Simulation summary

Q: What does HSE06 give for Be_Al in α-Al₂O₃ (charge +2, spin 3/2, about C3 symmetry, nucleus: Al with 6 O at 1.83 to 2.00 Å, 2.0 Å from the atom with the most spin) (remark: the isotropic part lacks core polarization)?
A: The ²⁷Al principal hyperfine constant A_ii (smallest in magnitude) is -12.6 MHz, the intermediate-magnitude principal value of the ²⁷Al hyperfine tensor is -12.6 MHz and the ²⁷Al principal hyperfine constant A_ii (largest in magnitude) is -12.7 MHz.

Task: estimate the HSE06 result for the Zr_Al-Zn_Al associate in wurtzite AlN in No. 186 (charge +1, spin 1/2, about Cs symmetry, nucleus: Al with 4 N at 1.87 to 1.90 Å, 1.9 Å from the atom with the most spin, mean of 2 alike) (remark: the isotropic part lacks core polarization).
Answer: ²⁷Al principal hyperfine constant A_ii (smallest in magnitude) -22.1 MHz, intermediate-magnitude principal value of the ²⁷Al hyperfine tensor -24.7 MHz and ²⁷Al principal hyperfine constant A_ii (largest in magnitude) -25.4 MHz